Calculated properties

formula; symmetry; case; method; remark; total magnetic moment per atom [μB/atom]; lab value
MoFe2; No. 194; -1% uniaxial strain along [11-20]; DFT-PBEsol; doubtful; 0.40; -
cubic SrRuO3; Pm-3m; -; DFT-r2SCAN; -; 0.41; SrRuO3 (orthorhombic): saturation moment per atom = 0.28 μB (low temperature)
half-Heusler NiGdSb; -; -; WC; -; 2.33; -
Fe5Co2PtNi2; P4mm; -; DFT-r2SCAN; -; 2.08; -
trirutile VTa2O6; -; spins ferromagnetic; r2SCAN0; -; 0.33; -
Mn4NaKO9; No. 12; -; DFT-r2SCAN; -; 0.80; -
In4Co15Ge; No. 123; -; DFT-PBE; -; 0.96; -
HfCo4P2; P42/mnm; -; DFT-PBE; -; 0.17; -
ZnMn2CdSe4; No. 6; +1.5% biaxial strain in the (100) plane; DFT-PBE; -; 0.00; -
Mn2SeTe; No. 166; +3.6% shear strain between [11-20] and [1-100]; DFT-PBE; -; 0.00; -
CrLiSi2O6 pyroxene; No. 15; spins ferromagnetic; DFT-HSE06; -; 0.30; -
Fe4N; No. 221; -; DFT-PBE; -; 1.99; saturation moment per atom = 1.78 μB (cubic, low temperature)
VW3S8; No. 187; -; rev-vdW-DF2; -; 0.06; -
FeCo3; No. 221; -; DFT-PBE; -; 1.86; -
NiFeO4; -; isolated sheet; DFT-PBEsol; -; 0.33; -
CrScO3; No. 99; at 3 GPa; DFT-PBEsol; -; 0.59; -